Simulation summary

When substitutional Au adjacent to substitutional Se (AuSi–SeSi) in c-elemental silicon (charge 0, spin 1/2, about Cs symmetry, nucleus: Si with 4 Si at 2.36 to 2.37 Å, 5.9 Å from the atom with the most spin, mean of 2 alike) is calculated with HSE (remark: sensitive to the k-mesh; the isotropic part lacks core polarization), the eigenvalue of A(²⁹Si) closest to zero is -26.7 MHz, the ²⁹Si A-tensor principal component of second-largest magnitude is -27.6 MHz and the largest-magnitude principal value of the ²⁹Si hyperfine tensor is -40.4 MHz.
When B substituting for Si adjacent to vanadium substituting for Si in 4H-carborundum (4H polytype, charge -1, spin 1/2, on the hexagonal site of Si and the quasi-cubic site of Si, about C1 symmetry, nucleus: Si with 4 C at 1.86 to 1.89 Å, 3.09 Å from the atom with the most spin) is calculated with HSE (remark: the isotropic part lacks core polarization), the eigenvalue of A(²⁹Si) closest to zero is -28.2 MHz, the ²⁹Si A-tensor principal component of second-largest magnitude is -28.6 MHz and the largest-magnitude principal value of the ²⁹Si hyperfine tensor is -33.4 MHz.
We ran HSE on Li substituting for Ga adjacent to Si substituting for Ga (LiGa–SiGa) in β-gallium sesquioxide (No. 12) (charge +1, spin 1, on the Ga site with 4 O at a mean 1.84 Å and the Ga site with 4 O at a mean 1.84 Å, about C1 symmetry, nucleus: Si with 4 O at 1.61 to 1.67 Å, part of the defect, 3.52 Å from the atom with the most spin) (remark: the isotropic part lacks core polarization) and found that its eigenvalue of A(²⁹Si) closest to zero is 0.27 MHz, its ²⁹Si A-tensor principal component of second-largest magnitude is -0.28 MHz and its largest-magnitude principal value of the ²⁹Si hyperfine tensor is 0.33 MHz.
When Al substituting for Si adjacent to Hf substituting for Si (AlSi–HfSi) in beta-trisilicon tetranitride (No. 176) (charge 0, spin 1/2, about Cs symmetry, nucleus: Si with 4 N at 1.69 to 1.76 Å, 3.63 Å from the atom with the most spin, mean of 2 alike) is calculated with HSE (remark: the isotropic part lacks core polarization), the eigenvalue of A(²⁹Si) closest to zero is 3.43 MHz, the ²⁹Si A-tensor principal component of second-largest magnitude is 4.05 MHz and the largest-magnitude principal value of the ²⁹Si hyperfine tensor is 4.53 MHz.
We ran HSE on N substituting for O (NO) in zircon-type ZrSiO4 (charge +2, spin 1/2, about C1 symmetry, nucleus: Si with 4 O at 1.60 to 1.78 Å, 2.58 Å from the atom with the most spin) (remark: a lower, rearranged state exists; the isotropic part lacks core polarization) and found that its eigenvalue of A(²⁹Si) closest to zero is -20.2 MHz, its ²⁹Si A-tensor principal component of second-largest magnitude is -21.1 MHz and its largest-magnitude principal value of the ²⁹Si hyperfine tensor is -31.3 MHz.
We ran HSE on P substituting for Ge adjacent to interstitial O (P_Ge–O_i) in zinc-blende SiGe (an ordered alloy, charge 0, spin 1/2, about Cs symmetry, nucleus: Si with 4 Ge at 2.40 to 2.41 Å, 5.99 Å from the atom with the most spin, mean of 2 alike) (remark: this charge is never the stable one; probably depends on the cell's size; sensitive to the k-mesh; the isotropic part lacks core polarization) and found that its eigenvalue of A(²⁹Si) closest to zero is -19.8 MHz, its ²⁹Si A-tensor principal component of second-largest magnitude is -20.8 MHz and its largest-magnitude principal value of the ²⁹Si hyperfine tensor is -23.0 MHz.
We ran HSE on Mg substituting for Si adjacent to interstitial Li (Mg_Si–Li_i) in alpha-quartz silicon(IV) oxide (No. 154) (charge 0, spin 1/2, about C1 symmetry, nucleus: Si with 4 O at 1.60 to 1.63 Å, 3.32 Å from the atom with the most spin) (remark: the isotropic part lacks core polarization) and found that its eigenvalue of A(²⁹Si) closest to zero is 0.29 MHz, its ²⁹Si A-tensor principal component of second-largest magnitude is 1.57 MHz and its largest-magnitude principal value of the ²⁹Si hyperfine tensor is 1.66 MHz.
When Si substituting for Y adjacent to Si substituting for Y (SiY–SiY) in C-type yttrium sesquioxide (charge +1, spin 1/2, on the Y site with 6 O at a mean 2.28 Å and the Y site with 6 O at a mean 2.28 Å, about C1 symmetry, nucleus: Si with 4 O at 1.66 to 1.69 Å, part of the defect, 3.78 Å from the atom with the most spin) is calculated with HSE (remark: this charge is never the stable one; the isotropic part lacks core polarization), the eigenvalue of A(²⁹Si) closest to zero is -22.4 MHz, the ²⁹Si A-tensor principal component of second-largest magnitude is -22.5 MHz and the largest-magnitude principal value of the ²⁹Si hyperfine tensor is -24.7 MHz.